Computed values

[TASK] H-decorated O vacancy near the Al₂O₃ interface on the In-terminated InAs(001) surface, 0.4 Å into the amorphous Al2O3 from interface 1, the upper cation-terminated (001) face of InAs against Al2O3 (remark: one site in one model; one charge is only metastable; includes a wider rearrangement of the stack; the same calculation in HSE06 missed its lab check): trap energy ET − EV for the +1/0 transition, with respect to the InAs valence band = 1.64 eV, trap energy ET − EV for the +1/-1 transition, with respect to the InAs valence band = 1.30 eV